r2SCAN predicts that a Ti dopant on a Eu site (TiEu) in Bi2BrEuO4 [P4/mmm] (1 in every 4 substituted) has a substitutional energy of 0.85 eV.
LDA gives an As dopant on an O site (AsO) (site 2 of 2) in HgNaO4P [Cmcm] (1 in every 16 substituted) (remark: doubtful: it includes the strain energy of another functional's geometry) a substitutional energy of 5.37 eV.
PBEsol gives In substituting for Pb in Ba4ScPb3O12 [Im-3m] (1 in 6) a substitutional energy of -0.31 eV.
r2SCAN gives a Lu dopant on a Ti site (LuTi) (8-fold site) in pentatitanium trisilicide [P63/mcm] (1 in every 20 substituted) a substitutional energy of 1.67 eV.